Computed values

DFT (r2SCAN) gives monoclinic Sn$_{2}$Au$_{5}$Ag$_{5}$ (C2/m, #12) a real dielectric function ε$_{1}$(633 nm) of -19 and an ε$_{2}$ at 633 nm of 14.

DFT (r2SCAN) gives orthorhombic Al$_{5}$NiZr$_{2}$ (Pbam, #55) a volume per atom of 16 Å^3/atom.

DFT (r2SCAN) gives trigonal BaLiAsF$_{6}$ (P312, #149) an average Bader charge of Li of 0.92 e, an average Bader charge of Ba of 1.77 e, an average Bader charge of As of 2.03 e and an average Bader charge of F of -0.79 e.

DFT (r2SCAN) predicts that monoclinic Pa$_{6}$C$_{5}$H (C2/m, #12) has a mean Pa Bader volume of 19.5 Å³, a mean C Bader volume of 13.5 Å³ and a mean H Bader volume of 6.7 Å³.

DFT (r2SCAN) gives monoclinic Ir$_{2}$Y$_{3}$Ge$_{4}$ (C2/m, #12) an unscreened Drude plasma energy of 2.72 eV, a lowest bare plasma energy over all polarisations of 2.06 eV, a lowest plasmon frequency of 15.70 eV, a solar absorptivity of the opaque material of 49 %, a fraction of daylight transmitted by a 10-nm-thick film of 25 % and a width of the energy range where the principal components of Re ε differ in sign of 0.00 eV.

r²SCAN+rVV10 gives tetragonal HfRa$_{2}$S$_{4}$ (I4/mmm, #139) a per-atom electron population of the occupied Hf(5d) states of 2.7, a per-atom electron population of the occupied S(3p) states of 5.1 and a sulfur 3p band centre (filled states only, valence band top at zero) of -1.67 eV.

DFT (r2SCAN) gives rhombohedral Zn$_{3}$FeZr$_{2}$ (R$\bar{3}$m, #166) a volume per atom of 16 Å^3/atom.

DFT (r2SCAN) gives Y3ScSn2C (Immm) a V$_{zz}$(Sc) of -11.2 ×10²¹ V/m², an asymmetry parameter of the electric field gradient at Sc of 0.02, a magnitude of e²qQ/h at the Sc site of 59.5 MHz, a highest-frequency Sc NQR line of 12.7 MHz, a V$_{zz}$(Sn) of 4.93 ×10²¹ V/m² and an asymmetry parameter of the electric field gradient at Sn of 0.60.

r²SCAN+rVV10 shifted to the HSE06 gap predicts that C34H32N4O8Zn2 (P-1) has a RI (long-wavelength limit) of 1.73, an ε$_{inf}$ of 3.01, a refractive index n (λ = 589 nm) of 1.77, a birefringence Δn at long wavelengths of 0.201, a birefringence at 589 nm of 0.223 and an Abbe value of 30.

DFT (r2SCAN) predicts that monoclinic Tl$_{4}$Mg$_{2}$Na$_{5}$ (P2/m, #10) has a real dielectric function ε$_{1}$(633 nm) of -9.8 and an ε$_{2}$ at 633 nm of 9.9.

DFT (r2SCAN) predicts that orthorhombic Al$_{2}$Zn$_{3}$ (Fddd, #70) has a V$_{zz}$(Al) of -1.61 ×10²¹ V/m², an asymmetry parameter of the electric field gradient at Al of 0.42, a magnitude of e²qQ/h at the Al site of 5.70 MHz and a highest-frequency Al NQR line of 1.66 MHz.

DFT (r2SCAN) gives Ba2Zn2GeSi (P4mm) a distance between the nearest zinc and silicon atoms of 2.64 Å, a distance between the nearest zinc and germanium atoms of 2.69 Å and a distance between the nearest barium and zinc atoms of 3.30 Å.

DFT (r2SCAN) predicts that monoclinic Ga$_{4}$Pt$_{2}$Zr$_{3}$ (C2/m, #12) has a reflectivity for light of wavelength 450 nm of 51 %, a reflectivity for light of wavelength 550 nm of 51 %, a reflectivity for light of wavelength 633 nm of 53 % and a reflectivity for light of wavelength 650 nm of 54 %.

r²SCAN+U shifted to the HSE06 gap predicts that monoclinic Co$_{3}$Ni$_{2}$Te$_{3}$O$_{16}$ (Cm, #8) has a refractive index n$_{c}$ at 589 nm of 2.35, a refractive index n$_{a}$ at 589 nm of 2.81 and an index of refraction along b at a wavelength of 589 nm of 3.11.

r²SCAN+rVV10 predicts that BiPtTe (Pmn21) has a DOS at E$_{F}$ of 0.51 per eV per atom.

r²SCAN+rVV10 gives tetragonal AlSrBa$_{2}$O (P4/mmm, #123) a colour parameter L* of 69, a CIELAB a* of -2, a b* of 3 and a CIELAB chroma C* of 4.